Calculated properties

[r²SCAN+rVV10] one Al adatom on H/Si(100)-(2×1) with H–Si–Si–H dimers (remark: may depend on the cell and k-mesh): closest Si separation at the diffusion saddle point (lowest-barrier hop) = 2.71 Å, elevation above the unadsorbed surface's outermost atom at the activated state of the easiest hop = -0.82 Å, Bader charge at the saddle point of the lowest-barrier hop = 0.72 e, unsigned Hirshfeld spin moment of the adatom in the transition state for the easiest hop = 0.00 μB
[r²SCAN+rVV10] single Rh adatom on bare C54-TiSi2(001) (remark: the adatom is metastable, as it's lower once it enters or rearranges the surface; the thin slab distorts; the surface is metastable, as it has a lower form): shortest adatom–Si bond length at the global-minimum site = 2.24 Å, perpendicular height over the clean surface's highest atom, in the most favorable site = 1.53 Å, Bader charge at the preferred adsorption site = -1.37 e, absolute Hirshfeld spin moment of the adatom at its most stable site = 0.00 μB
[r²SCAN+rVV10] single W_ad on clean NiSi(010) (standard Pnma setting, b shorter than a and c) (remark: the thin slab distorts; the surface is metastable, as it has a lower form): closest Si separation at the diffusion saddle point (lowest-barrier hop) = 2.35 Å, elevation above the unadsorbed surface's outermost atom at the activated state of the easiest hop = 1.47 Å, Bader charge at the saddle point of the lowest-barrier hop = 0.05 e, unsigned Hirshfeld spin moment of the adatom in the transition state for the easiest hop = 2.81 μB